We ran r²SCAN on hexagonal Sc3Pt2Ag3 (No. 189) and found that its a-axis length is 7.282 Å, its lattice parameter c is 3.284 Å, its density is 9.343 g/cm³, its average nearest-neighbor distance ⟨d_NN⟩ is 2.768 Å and its min. internuclear distance is 2.733 Å.